Compound	Space group	System	Method	avg. surface energy γs [J m-2]	Directionally averaged mean tensile surface stress f [N/m]
SnBa3O	Imma	(011) face, top layer Ba, then O and, on the other side, top layer Ba2Sn, then O	r2SCAN+rVV10	0.84	0.5